r2SCAN molecular dynamics predicts that the recoil ejection of HfCl from the surface of initially bare monoclinic HfO2(-111), then modified (added HCl: 0.8 per nm²) (kick along the outward normal to the group HfCl as a whole with ligands that it shared with its neighbours, which has 6 Hf-O and 2 Cl-Hf bonds to the surface and whose Hf lies 1.82 Å below the highest atom, 1.31 nm² cell at 0 K) (remark: not checked against measurements) has an estimated outward kinetic energy Ek retained by HfClO2 after ejection by a recoil of 22.91 eV of 0.70 eV, an estimated outward kinetic energy Ek retained by HfClO2 after ejection by a recoil of 26.74 eV of 3.47 eV and an estimated outward kinetic energy Ek retained by HfClO2 after ejection by a recoil of 34 eV of 8.78 eV.